We ran r2SCAN+rVV10 on Cu2ReCl6 (space group P-1) and found that its highest magnetic moment on any atom is 1.66 Bohr magnetons, its magnetization is 0.00 T and its lowest energy among non-FM spin configurations, referenced to FM is -33.2 meV per magnetic atom. When Zr3Fe2Ge2Si (space group Cmcm) is calculated with r2SCAN meta-GGA (remark: the magnetic order is undecided), the highest magnetic moment on any atom is 2.36 Bohr magnetons, the magnetization is 0.37 T, the Fermi-level spin polarization magnitude is 4 % and the lowest energy among non-FM spin configurations, referenced to FM is 0.0 meV per magnetic atom.